Q: What does HSE06 ΔSCF on r²SCAN+rVV10 geometries give for an O atom (in C2F3O2; bonded to C; accepting an H bond from O) of the adsorbed product of the step OH* + CF3COOH → O2CCF3* + H2O on amorphous SiO2 bearing 4.1 OH groups per square nanometer (coverage 0.69 per nm²) (remark: its lab check passed, but had no case like this; one small patch, and a learned potential made the glass; the surface is metastable, as it has a lower form; the product may have lower forms)?
A: The binding energy E_b of the oxygen 1s level with respect to the vacuum level of the surface without adsorbates (calibrated to one measured line) is 538.97 eV and the O 1s core-level shift with respect to the substrate line is 0.80 eV.